Calculated properties

formula, space group, case, functional, result
WMoS4, P-6m2, -1% biaxial strain in the (0001) plane, PET-OMat-S+D3(BJ) (machine-learned potential), strain energy per atom 3.084 meV per atom; mean in-plane stress σ_∥ (positive = tensile) -2.844 GPa
HfSnS4, P-3m1, +1.2% biaxial strain in the (0001) plane, LDA, average volume per atom 21.5 Å^3/atom